Simulation summary

crystal & case & method & remark & initial-state contribution to the O 1s binding energy shift from the average over O atoms in the defect-free film [eV] & initial-state oxygen 1s core-electron binding energy minus that of the same atom without the defect [eV] \\
\hline
amorphous InGaZnO4 (cooled at 3 K/ps) & O atom (bonded to 2 In, 1 Ga and 1 Zn; 3.65 Å from the defect) at an O vacancy holding one H (charge +1; as H on metal; the missing O was bonded to 1 Ga and 3 Zn; nearest metals Ga at 1.8 Å, Zn at 1.9 Å, Zn at 2.9 Å, Zn at 3.1 Å and Ga at 3.3 Å) & r2SCAN meta-GGA & not checked against measurements; a learned potential made the glass; includes a lasting rearrangement of the glass; without the cell's charged background, about 0.2 eV higher per unit of positive charge; with the core hole its sign may differ & -0.13 & 0.11 \\
a-InZnO (In:Zn = 1:3) & O atom (bonded to 4 Zn; 2.91 Å from the defect) at interstitial H (charge +1; as a hydroxyl; nearest metals Zn at 2.3 Å, Zn at 2.3 Å, Zn at 2.5 Å, Zn at 2.5 Å and In at 2.6 Å) & r2SCAN meta-GGA & not checked against measurements; a learned potential made the glass; without the cell's charged background, about 0.2 eV higher per unit of positive charge; with the core hole its sign may differ & 0.07 & 0.14 \\
a-InGaO (In:Ga = 1:2) & O atom (bonded to 1 In and 1 Ga; to 1 In and 2 Ga without the defect; 3.39 Å from the defect) at an O vacancy (charge +2; the missing O was bonded to 1 In and 2 Ga; nearest metals In at 1.9 Å, Ga at 2.0 Å, Ga at 2.1 Å, In at 3.3 Å and In at 3.4 Å) & r2SCAN meta-GGA & not checked against measurements; a learned potential made the glass; includes a lasting rearrangement of the glass; without the cell's charged background, about 0.2 eV higher per unit of positive charge; with the core hole its sign may differ & -0.26 & -0.45 \\
amorphous In-Ga-Zn oxide (In:Ga:Zn = 1:4:1) & O atom (of a hydroxyl; neighbours Ga at 2.01 Å (which has 5 O), Ga at 2.12 Å (6 O), In at 2.26 Å (5 O); H at 0.989 Å; 0.99 Å from the defect) at interstitial H (charge +1; as a hydroxyl; nearest metals Ga at 2.4 Å, Ga at 2.5 Å, Ga at 2.6 Å, Ga at 2.6 Å and In at 2.7 Å) & r2SCAN meta-GGA & not checked against measurements; a learned potential made the glass; without the cell's charged background, about 0.2 eV higher per unit of positive charge; with the core hole its sign may differ & 1.14 & 1.50 \\